| formula | system | functional | remark | result |
|---|---|---|---|---|
| bare (110) face of tungsten | reaction Zr(NMe2)4 → C8H23N4Zr* + H* (by C-H scission; Zr(NMe2)4 = tetrakis(dimethylamido)zirconium) at a full inhibitor layer of bis(dimethylamino)dimethylsilane (bound by SiMe2(NMe2)2 → SiC4H12N* + C2H6N*; 1.3 per nm²), lateral cell area: 1.48 nm² | rev-vdW-DF2//r2SCAN+rVV10 | not checked against measurements; other bonds change too | reaction energy from the separated reactants to the adsorbed products 0.01 eV |
| a-Al2O3 with a surface OH coverage of 7.2 per nm² | reaction OH* + AcOH → OAc* + H2O (AcOH = acetic acid), lateral cell area: 1.11 nm² | ωB97M-V//r2SCAN+rVV10 | not checked against measurements; one patch of a glass that a learned potential made; the slab has a lower form | reaction energy from the separated reactants to the adsorbed products -0.91 eV |
| surface reaction SiClOCH3_ads → CH3O_ads + SiCl_ads on TaSi2(10-12), Si termination | - | r2SCAN+rVV10//rev-vdW-DF2 | not checked against measurements | surface reaction energy ΔE, each adsorbate in its own cell -0.56 eV |
| otherwise H-covered diamond(111) | reaction CH3* → CH2* + H* (decomposition of an adsorbed fragment; the group's H moves to a surface C atom that is two bonds from its site) at two neighbouring top atoms (C-CH3 and bare C), 0.88 nm² cell | HSE06-D3(BJ)//r2SCAN+rVV10 with a CCSD(T) cluster correction | not checked against measurements | reaction energy -0.04 eV |
| reaction C2H4* → 2 CH2* on Mo/Si-terminated tetragonal MoSi2(110) | - | rev-vdW-DF2 | not checked against measurements | surface reaction energy ΔE, each adsorbate in its own cell 0.04 eV |
| amorphous SiOC (9 at.% C, no H, modeled as Si42C10O64) | reaction Si-C + H2 → Si-H + H-C of one molecule with one Si-C bond, one 2.05 Å bond chosen for a low-energy saddle point, first shell 2 O + 2 C around the attacked Si and 4 Si around the leaving C, whose remaining bonds make angles of 100°, 101° and 113° with that bond | r2SCAN+rVV10 | this method missed its lab check on reaction energies; the glass is a bond-switching model | reaction energy relative to the gas-phase molecule and the pristine glass (negative = exothermic) -0.21 eV |
| Si(100)-(2×1), with one H on each dimer atom | reaction HfCpCl3 → Hf(C5H5)Cl2* + Cl* (opening one of the surface's Si-Si bonds; HfCpCl3 = trichloro(cyclopentadienyl)hafnium), 1.18 nm² cell | r2SCAN+rVV10 | not checked against measurements | reaction energy from the separated reactants to the adsorbed products 0.52 eV |
| 4H-SiC(0001) surface with one OH group bonded to each topmost Si | reaction Mo(CO)6 → Mo(CO)5* + CO, lateral cell area: 0.98 nm² | ωB97M-V//r2SCAN+rVV10 | not checked against measurements; on the hexagonally stacked one of this polytype's two terraces | reaction energy from the separated reactants to the adsorbed products 0.31 eV; overall energy change of reaction from isolated reactants to isolated products 0.48 eV; reaction energy for desorption of the gaseous product 0.17 eV |
| the reaction SiH4* → SiH3* + H* on Cu(111) | - | optB88-vdW//rev-vdW-DF2 | not checked against measurements | surface reaction energy ΔE, each adsorbate in its own cell -0.45 eV |
| decomposition of adsorbed RuO(C6H6) to adsorbed RuO and adsorbed C6H6 on the Ru(10-15) surface | - | rev-vdW-DF2 | this method puts whole depositions too far uphill; a bond is so stretched that an adsorbate may be little more than its pieces | surface reaction energy ΔE, each adsorbate in its own cell -0.35 eV |
| otherwise adsorbate-free Si(001)-(2×1) | reaction GeH3* → GeH2* + H* (decomposition of an adsorbed fragment; the group's H moves to a surface Si atom that is three or more bonds from its site, and its Ge atom bonds to a surface Si atom that is two bonds from its site) at the two atoms of one dimer (Ge-GeH3 and Ge-H), 2.36 nm² slab cell | rev-vdW-DF2//r2SCAN+rVV10 | not checked against measurements; a bare dimer is flat rather than buckled in some state | reaction energy (negative = exothermic) -0.57 eV; ΔE to the best-site product found -0.97 eV |
| reaction Hacac* → acac* + H* on Ni/Si-terminated NiSi(111) | Hacac: acetylacetone (enol), acac: acetylacetonate | RPBE//rev-vdW-DF2 | not checked against measurements | surface reaction energy ΔE, each adsorbate in its own cell -1.26 eV |
| Al(CH3)Br* dissociation into AlBr* and CH3* on the Al/Sc-terminated Al3Sc(111) surface | - | RPBE//rev-vdW-DF2 | this method puts whole depositions too far uphill | surface reaction energy ΔE, each adsorbate in its own cell 0.36 eV |
| N2H4* + F* → NH2NH* + HF* on the Mo/N-terminated β-Mo2N(001) surface | - | optB88-vdW//rev-vdW-DF2 | not checked against measurements | surface reaction energy ΔE, each adsorbate in its own cell 0.82 eV |
| the reaction Si3H8* → SiH3SiH2SiH2* + H* on Si-terminated NiSi2(111) | - | RPBE//rev-vdW-DF2 | not checked against measurements | surface reaction energy ΔE, each adsorbate in its own cell -0.65 eV |
| methyl-functionalized amorphous SiO2 (model of SiOCH) with 2.8 Si-CH3/nm² and 1.4 OH/nm² | reaction O-H* + IMe → O* and (IMe·H)* (IMe = 1,3-dimethylimidazol-2-ylidene), lateral cell area: 1.45 nm² | ωB97M-V//r2SCAN+rVV10 | not checked against measurements; one patch of a glass that a learned potential made; the slab may have a lower form | reaction energy from the separated reactants to the adsorbed products -1.32 eV |
| clean Si(001)-2×1, strained by +3.0% in its plane | reaction Pb (adatom) + Si (top layer) → Pb (top layer) + Si (adatom) (an adatom's exchange into the top layer), 2.51 nm² cell | HSE06-D3(BJ)//r2SCAN+rVV10 | not checked against measurements | reaction energy (negative = exothermic) 0.32 eV |
| elementary step Al(CH3CH(CH2)CH3)2* + RhF6* → Al(CH3CH(CH2)CH3)2F* + RhF5* on RhAl(110) with mixed Al/Rh termination | - | rev-vdW-DF2 | this method puts whole depositions too far uphill | surface reaction energy ΔE, each adsorbate in its own cell -3.92 eV |
| otherwise H-covered GaN(0001), strained by −3.0% in its plane | reaction NH2* + H* → NH3(g) (recombinative desorption) at two neighbouring top atoms (Ga-NH2 and Ga-H), H on three top atoms in four, 0.99 nm² cell | RPBE//r2SCAN+rVV10 | not checked against measurements; the surface rearranged as it relaxed | energy change of reaction, final state = separated products 2.13 eV; reaction energy, final state = products on the surface before desorption 1.06 eV; energy cost of desorbing the gaseous product from the surface 1.06 eV |
| *CH3N(CH3)CH2CHN(CH3)CH3 → *CH3N(CH3)CH2CN(CH3)CH3 + *H over Ni(111) | - | rev-vdW-DF2 | not checked against measurements | surface reaction energy ΔE, each adsorbate in its own cell -0.22 eV |
| the reaction TiCpCl2* → TiCl2* + (Cp)* on Si-terminated C49-TiSi2(021) (axes a < c < b) | - | optB88-vdW//rev-vdW-DF2 | this method puts whole depositions too far uphill; the surface itself rearranges | surface reaction energy ΔE, each adsorbate in its own cell 1.34 eV |
| the reaction AlH3(N(CH3)3)* → AlH2(N(CH3)3)* + H* on Al-terminated γ-TiAl(110) | - | rev-vdW-DF2 | this method puts whole depositions too far uphill | surface reaction energy ΔE, each adsorbate in its own cell -0.25 eV |
| the reaction Ir(CH3C(O)CHC(CH2)O)(acac)2* → Ir(acac)2* + CH3C(O)CHC(CH2)O* on Al/Ir-terminated IrAl(110) | acac: acetylacetonate | rev-vdW-DF2 | this method puts whole depositions too far uphill | surface reaction energy ΔE, each adsorbate in its own cell -1.11 eV |
| reaction TiBr4* + AlH3* → AlH3Br* + TiBr3* on the Al-terminated Al3Ti(110) surface | - | optB88-vdW//rev-vdW-DF2 | this method puts whole depositions too far uphill; the program warned about an electronic state | surface reaction energy ΔE, each adsorbate in its own cell 0.13 eV |
| the reaction Ru(acac)2(CO)* → Ru(acac)(CO)* + acac* on Al-terminated RuAl(100) | acac: acetylacetonate | rev-vdW-DF2 | this method puts whole depositions too far uphill | surface reaction energy ΔE, each adsorbate in its own cell -0.20 eV |
| a-HfO2 with a surface OH coverage of 6.7 per nm² | reaction O-H* + Hf(NMe2)4 → O-Hf(NMe2)3* + HNMe2 (Hf(NMe2)4 = tetrakis(dimethylamido)hafnium) at a full inhibitor layer of benzenethiol (bound by PhSH + OH* → C6H5S* + H2O; 4.2 per nm²), less one molecule per cell,, lateral cell area: 1.19 nm² | optB88-vdW//r2SCAN+rVV10 | not checked against measurements; a surface atom is drawn up, over an unknown barrier; one patch of a glass that a learned potential made | reaction energy from the separated reactants to the adsorbed products -0.89 eV |
| Co(CH3N(CH3)CH2CHN(CH3)CH3)Cl2* → CoCl2* + CH3N(CH3)CH2CHN(CH3)CH3* on the Si-terminated CoSi2(111) surface | - | r2SCAN+rVV10//rev-vdW-DF2 | this method puts whole depositions too far uphill; a bond is so stretched that an adsorbate may be little more than its pieces | surface reaction energy ΔE, each adsorbate in its own cell -0.54 eV |
| Zr2Al2O7 glass | reaction Zr-O + HF → Zr-F + H-O of one molecule with one Zr-O bond, for one 2.12 Å bond chosen for a low-energy transition state, attacked Zr bonded to 6 O, leaving O bonded to 2 Al and 1 Zr at 108° and 130° to that bond | r2SCAN+rVV10 | this method missed its lab check on reaction energies; a learned potential made the glass; other bonds change too; the search is unsure in glasses with a metal; the molecule falls apart with no barrier; the attacked bond doesn't fully break | reaction energy relative to the gas-phase molecule and the pristine glass (negative = exothermic) -1.05 eV |
| loss of one H atom from adsorbed SiHBr2 to the surface, forming SiBr2* and H*, on Si-terminated NbSi2(10-12) | - | rev-vdW-DF2 | not checked against measurements | surface reaction energy ΔE, each adsorbate in its own cell -0.24 eV |
| the reaction Ti(CH3CH(CH3)O)2(NH)* → Ti(CH3CH(CH3)O)2N* + H* on N/Ti-terminated TiN(100) | - | RPBE//rev-vdW-DF2 | this method puts whole depositions too far uphill | surface reaction energy ΔE, each adsorbate in its own cell 0.68 eV |
| silicon-rich hydrogenated amorphous silicon nitride (SiN:H) with 13% H (modelled as Si52N56H16) | reaction Si-N + HF → Si-F + H-N of one molecule with one Si-N bond, at one 1.75 Å bond picked as typical, with the attacked Si bonded to 1 H and 3 N, and the leaving N to 3 Si at angles of 108° and 125° to the bond | r2SCAN on r2SCAN+rVV10 geometries | the same calculation in r2SCAN+rVV10 missed its lab check on reaction energies; the glass is a bond-switching model; the attacked bond doesn't fully break | reaction energy relative to the gas-phase molecule and the pristine glass (negative = exothermic) 0.42 eV |
| the reaction SiCl2OC(CH3)(CHC(CH3)(O))* → acac* + SiCl2* on Si-terminated MnP-type RhSi(011) (axes b < a < c) | acac: acetylacetonate | r2SCAN+rVV10//rev-vdW-DF2 | not checked against measurements | surface reaction energy ΔE, each adsorbate in its own cell 0.38 eV |